| crystal | symmetry | case | functional | remark | result |
|---|---|---|---|---|---|
| Fe<sub>2</sub>Pd<sub>6</sub>Au | Fmmm | neutral H in an interstitial position, 27-atom supercell | MS1 | - | D(E) averaged from about 0.4 eV below to about 0.4 eV above E<sub>F</sub> 0.635 states/eV per atom; spin polarization around the Fermi energy -45.35 %; net spin magnetic moment per cell 25.63 Bohr magnetons; maximum atom-resolved spin moment 3.406 Bohr magnetons |
| MgZr<sub>4</sub>Se<sub>8</sub> | C2/m | Te-on-Se substitution (site 1 of 3), on 1 of 16 sublattice sites | DFT (r2SCAN) | - | D(E) averaged from about 0.4 eV below to about 0.4 eV above E<sub>F</sub> 0.402 states/eV per atom |
| Y<sub>8</sub>GaSe<sub>4</sub>S<sub>3</sub> | R-3m | Br-on-Se substitution (site 2 of 2), on 1 of 8 sublattice sites | DFT (r2SCAN) | - | D(E) averaged from about 0.4 eV below to about 0.4 eV above E<sub>F</sub> 0.350 states/eV per atom |
| Pd<sub>14</sub>InSb | P4/mmm | neutral vacant Pd site (site 4 of 5), 32-atom supercell | hybrid DFT (HSE06) | - | D(E) averaged from about 0.4 eV below to about 0.4 eV above E<sub>F</sub> 0.737 states/eV per atom |
| PtNi<sub>3</sub>Si<sub>5</sub> | P3m1 | Ga-on-Si substitution (site 5 of 5), on 1 of 20 sublattice sites | DFT (r2SCAN) | - | D(E) averaged from about 0.4 eV below to about 0.4 eV above E<sub>F</sub> 0.281 states/eV per atom |
| V3Ni4Si4 | Immm | neutral Ni vacancy, 33-atom cell | DFT (LDA) | - | D(E) averaged from about 0.4 eV below to about 0.4 eV above E<sub>F</sub> 0.866 states/eV per atom |
| Ag2TeS | Cmc21 | neutral Ag vacancy (next to 3 Ag, 1 S and 2 Te), 32-atom cell | DFT (r2SCAN) | - | D(E) averaged from about 0.4 eV below to about 0.4 eV above E<sub>F</sub> 0.135 states/eV per atom |
| TiNb2Ru6Al3 | I4/mmm | - | GAM | - | D(E) averaged from about 0.4 eV below to about 0.4 eV above E<sub>F</sub> 0.570 states/eV per atom |
| SnGe<sub>3</sub>Si | P1 | neutral vacant Ge site (next to 1 Si and 3 Sn), 30-atom supercell | hybrid DFT (HSE06) | - | D(E) averaged from about 0.4 eV below to about 0.4 eV above E<sub>F</sub> 0.148 states/eV per atom |
| Zr<sub>2</sub>S<sub>3</sub> | P-31c | Ta-on-Zr substitution (site 2 of 3), on 1 of 16 sublattice sites | hybrid DFT (HSE06) | - | D(E) averaged from about 0.4 eV below to about 0.4 eV above E<sub>F</sub> 0.338 states/eV per atom |
| Pd<sub>2</sub>InS<sub>3</sub> | P-3m1 | Sn-on-In substitution, on 1 of 6 sublattice sites | DFT (r2SCAN) | - | D(E) averaged from about 0.4 eV below to about 0.4 eV above E<sub>F</sub> 0.414 states/eV per atom |
| CuPd<sub>6</sub>AuSn<sub>4</sub> | P-3m1 | - | DFT (PBEsol) | - | D(E) averaged from about 0.4 eV below to about 0.4 eV above E<sub>F</sub> 0.356 states/eV per atom |
| AlB2-type ZrB2 | P6/mmm | Al substituting for Zr, 1 in 8 | WC | - | D(E) averaged from about 0.4 eV below to about 0.4 eV above E<sub>F</sub> 0.102 states/eV per atom |
| Mg7Sb | P-6m2 | neutral Mg vacancy (site 1 of 3), 48-atom cell | hybrid DFT (HSE06) | doubtful | D(E) averaged from about 0.4 eV below to about 0.4 eV above E<sub>F</sub> 0.352 states/eV per atom |
| V<sub>15</sub>Co | Cmmm | Mn-on-vanadium substitution (site 2 of 7), dopant: Mn, 6.67% | DFT (PBEsol) | - | D(E) averaged from about 0.4 eV below to about 0.4 eV above E<sub>F</sub> 1.303 states/eV per atom |
| YPd6Zn5 | Cmmm | - | DFT (r2SCAN) | - | D(E) averaged from about 0.4 eV below to about 0.4 eV above E<sub>F</sub> 0.291 states/eV per atom |
| Ti<sub>3</sub>Co<sub>5</sub> | Cmmm | - | DFT (PBEsol) | - | D(E) averaged from about 0.4 eV below to about 0.4 eV above E<sub>F</sub> 0.771 states/eV per atom; spin polarization around the Fermi energy -9.28 %; maximum atom-resolved spin moment 0.341 Bohr magnetons |
| ScTiSnN | P6<sub>3</sub>mc | neutral vacant Ti site, 32-atom supercell | hybrid DFT (HSE06) | - | D(E) averaged from about 0.4 eV below to about 0.4 eV above E<sub>F</sub> 0.316 states/eV per atom |
| C14 YbOs<sub>2</sub> | - | neutral vacant Os site (12-fold site), 36-atom supercell | hybrid DFT (HSE06) | - | D(E) averaged from about 0.4 eV below to about 0.4 eV above E<sub>F</sub> 0.881 states/eV per atom |
| NbW3S6Se2 | P-6m2 | neutral W interstitial, 36-atom cell | DFT (LDA) | - | D(E) averaged from about 0.4 eV below to about 0.4 eV above E<sub>F</sub> 0.218 states/eV per atom |
| Ti<sub>2</sub>Co<sub>3</sub>Ni<sub>4</sub>Al<sub>5</sub> | P4mm | Ir-on-Co substitution (site 2 of 3), dopant: Ir, 16.7% | DFT (PBEsol) | - | D(E) averaged from about 0.4 eV below to about 0.4 eV above E<sub>F</sub> 0.702 states/eV per atom |
| MgYRh | Pnma | Al substituting for Mg, 1 in 8 | optB88-vdW | - | D(E) averaged from about 0.4 eV below to about 0.4 eV above E<sub>F</sub> 0.535 states/eV per atom |
| Au<sub>2</sub>Ni<sub>3</sub>Sn<sub>2</sub> | R-3m | neutral Au self-interstitial, 28-atom supercell | r²SCAN+rVV10 | - | D(E) averaged from about 0.4 eV below to about 0.4 eV above E<sub>F</sub> 0.434 states/eV per atom |
| Y4RuSe3 | Cmmm | - | OFR2 | - | D(E) averaged from about 0.4 eV below to about 0.4 eV above E<sub>F</sub> 0.535 states/eV per atom |